Simulation summary

crystal	symmetry	functional	result
CsPdH2	Cmcm	r2SCAN	reflectance at 450 nm 15 %; reflectance at 550 nm 15 %; reflectance at 633 nm 12 %; reflectance at 650 nm 14 %
LiCoPdO4	Imma	r²SCAN+U	bulk modulus 145 GPa
Sc3SeBr4Cl3	P3m1	r²SCAN+rVV10	electron effective mass m* 2.00 m₀
Y3AgAl3Sn2	P-62m	r2SCAN	shear modulus of elasticity 41.2 GPa; Young's modulus 105 GPa; Poisson ratio (ν) 0.27; volumetric mass density 5.68 g/cm3; K 76.9 GPa; AU 0.59